corundum (aluminium oxide), vacancy-H pair (V_Al–Hᵢ), charge -1, spin 1/2, about C1 symmetry, nucleus: Al with 6 O at 1.75 to 2.08 Å, 1.94 Å from the atom with the most spin | hybrid DFT (HSE06) | ²⁷Al CQ -5.72 MHz | EFG asymmetry (Vxx − Vyy)/Vzz 0.40 | integrated spin magnetization in the atom's Voronoi volume -0.006 electrons | s-projected spin magnetization within the atom's PAW sphere -0.002 electrons | spin-up minus spin-down p occupation in the atom's PAW sphere -0.003 electrons | Nd↑ − Nd↓ in the atom's PAW sphere -0.001 electrons
wurtzite aluminium nitride, C-vacancy pair (C_N–V_Al), charge -1, spin 1/2, about Cs symmetry, nucleus: Al with 3 N at 1.87 to 1.92 Å and 1 C at 1.94 Å, 3.12 Å from the atom with the most spin | PBEsol on HSE06 geometries (remark: this charge is never the stable one) | ²⁷Al CQ 5.72 MHz | integrated spin magnetization in the atom's Voronoi volume 0.002 electrons